Calculated properties

Within WC, Pb substituting for Ge (site 2 of 3) in SiGe (P-3m1) (16.7% Pb) is found to have a calculated gap between filled and empty levels of 0.000 eV.
The neutral Vac_{In} defect (site 4 of 4) in ordered InP0.25As0.75 (Cmm2, no. 35) (32-atom supercell) was studied in DFT-PBE, where its calculated gap between filled and empty levels equals 0.000 eV.